With a collision-limit estimate on ωB97M(2)//PBE0-D3(BJ), we obtain for the gas-phase reaction Ge(OH)2 → Ge(OH) + OH (remark: not checked against measurements) a log10(k∞,max/s⁻¹) at 200 °C of -31.9, a log10(k∞,max/s⁻¹) at 300 °C of -23.3 and a log10(k∞,max/s⁻¹) at 400 °C of -17.2. With DFT-LDA, we obtain for dual cation-doped m-ZrO₂ (P21/c) with Al on 6.25% and Ga on 6.25% of cation sites and charge-compensating vacancies on 3.12% of O sites (stress-free, Zr₂₈Al₂Ga₂O₆₂ SQS supercell, one configuration) (remark: not checked against measurements; the polar phase is strongly distorted) an energy relative to the polar orthorhombic Pca2_1 phase of -34.8 meV per formula unit. Calculations on gaseous Ga(GeH3)Cl2 with PBE0-D3(BJ) yield a Ga-Ge bond length (central atom to ligand) of 2.408 Å, a Ga-Cl bond length (central atom to ligand) of 2.135 Å, an IAO net atomic charge on the central gallium atom of 0.63 e and a Bader charge of the central Ga atom of 1.14 e. With HSE06 on r2SCAN+rVV10 geometries, we obtain for a substrate-free ZrO₂ film 8 cation layers thick, cut parallel to the (011) plane of the monoclinic P21/c crystal (each face with 1 extra O in peroxide form per 38 Å² surface cell) (remark: this method missed its lab check; the k-mesh can miss a band edge) a bulk-referenced ionization potential (average of the two surfaces) of 7.96 eV. With RPBE//rev-vdW-DF2, we obtain for I adsorbed on the Al/Sc-terminated (111) surface of Al₃Sc with 12.1 preadsorbed N atoms per nm² (1.16 nm² surface supercell) (remark: the same calculation in rev-vdW-DF2 missed its lab check on clean surfaces; the surface itself rearranges; the layer has a lower arrangement that the search missed; may include a further rebuilding of the surface) an E_ads (negative if bound) of -2.88 eV and an adsorption energy relative to that on the clean surface (positive = destabilized) of -0.36 eV. Calculations on the gas-phase EI fragmentation SnH(SiH₃) + e⁻ → [Sn(SiH₃)]⁺ + H + 2e⁻ with ωB97M-V//ωB97X-D3(BJ) (remark: not checked against measurements) yield a thermochemical onset at 0 K of 9.66 eV. With r2SCAN on r2SCAN+rVV10 geometries, we obtain for an O atom (in O3; bonded to 2 O) of reacted O3 (turned into CH3O3 (with CH3 from the slab, on Si)) on trimethylsilylated α-cristobalite SiO₂(101) (2.4 OSiMe3/nm², 2.4 OH/nm²) (at a coverage of 0.61/nm²) (remark: one of several forms of this termination; other products may be lower; less sure, as electrons probably drifted into a level that the hole pulls down) a Bader charge on core-ionised O, counting the hole's positive charge of 0.01 e and an extra electrons in the adsorbate's Bader volumes with the core hole relative to the ground state (overestimate of charge transfer) of 0.41. With ωB97X-D3(BJ), we obtain for the reactant complex of the gas-phase ligand exchange ZrF4 + SiH3N(CH3)2 → Zr(N(CH3)2)F3 + SiH3F (singlet) a S − ΣS(free reactants) at 298 K, 1 bar of -167.1 J/(mol K) and a Hirshfeld charge of the first reactant fragment of -0.25 e. With harmonic transition-state theory on optB88-vdW//rev-vdW-DF2, we obtain for the reaction Ir(CH2CHCHCH2)(Cp)* + O* → Ir(CH2CHCHCH2)* + cyclo[CH(O)CHCHCHCH]* on Ir(211) (remark: the same calculation in rev-vdW-DF2 missed its lab check on barriers; the barrier may be far too high, as the path may not begin at the reactant's lowest pose; DFT didn't follow the whole path) a 200 °C forward rate constant per site at unit coverages, log10(k/s⁻¹) of -25.3, a 300 °C forward rate constant per site at unit coverages, log10(k/s⁻¹) of -18.6, a 400 °C forward rate constant per site at unit coverages, log10(k/s⁻¹) of -14.0 and a log₁₀(k_−1/s⁻¹), reverse step, per site with θ = 1 for each reacting adsorbate, T = 300 °C of -26.4. Calculations on the fragmentation of adsorbed SiICH₃ into CH₃ and SiI adspecies on Si-terminated NbSi₂(101̄2) with RPBE//rev-vdW-DF2 (remark: not checked against measurements; a pose with a barely broken bond is lower) yield a reaction energy with each species adsorbed separately of -0.50 eV. With HISS, we obtain for interstitial H in amorphous In-Ga-O with an In/Ga atomic ratio of 1/5 (180-atom supercell, sample 6, EF at the CBM, referenced to ½H₂) (remark: a learned potential made the glass; not checked against measurements; includes a lasting rearrangement of the glass) a minimum E_form over sites (q = -1, hydroxyl next to 2 trapped electrons) of -0.07 eV. Calculations on a bilayer of GaSe-type In2SSe (Se-In-In-S from the bottom) on InSe with its upper layer shifted 1/6 of the cell's long diagonal from AbbA AbbA stacking (sites lettered from the bottom, anions in capitals, strained to a common lattice, AbbA BccB is at 1/3) with r2SCAN+rVV10 (remark: not checked against measurements) yield a stacking energy relative to AbbA BccB of 52.08 meV per unit cell, an interlayer separation measured between the facing planes of atoms of 3.558 Å and a Δφ (electrostatic potential in vacuum, above minus below) of -174.8 mV. Calculations on the reaction of Si(NH₂)₃–NHBH₂ (model compound for SiBN) with HF and the H₃O⁺ ion that cleaves the Si–N linkage in water (1 M pre-complexed etchant, +3 explicit H2O, associative route) with PBE0-D3(BJ)/SMD//B3LYP-D4 (remark: this method missed its lab check; the change with temperature is unreliable; probably overstates the barrier, as another protonated group would leave first; ωB97M-V's Si-N barriers are far below those from measured etch rates) yield a log₁₀(k_TST/s⁻¹) per bond (80 °C, [preassociated etchant] = 1 M) of -4.2. With r2SCAN+rVV10//rev-vdW-DF2, we obtain for CH₂CHCHCHCCH* → CHCHCHCHCCH* + H* on the Al-terminated θ-CuAl₂(001) surface (remark: not checked against measurements) a reaction energy with each species adsorbed separately of 0.09 eV. Calculations on a Ru atom (bonded to 7 C) of intact adsorbed tricarbonyl(1,3-cyclohexadiene)ruthenium on Mo(110) with half a monolayer of O adsorbed at three-fold hollows in a (2×1) pattern (at a coverage of 0.89/nm²) with r2SCAN ΔSCF on r2SCAN+rVV10 geometries (remark: its lab check passed, but had no case like this; its calibration, in a metal, may not carry over; at best metastable, as a reacted form is lower; less sure for a transition metal in a compound) yield a Ru 3d5/2 BE (vs. EF, one-point calibration to experiment) of 280.70 eV. With BEEF-vdW on rescaled rev-vdW-DF2 geometries, we obtain for the Ti_Si defect 3.0 Å beneath the Co/Si-terminated (100) surface of CoSi (remark: the same calculation in rev-vdW-DF2 missed its lab check on pure metals) a seg. energy (ref. like site at depth 4.4 Å, negative favors this site) of -0.03 eV.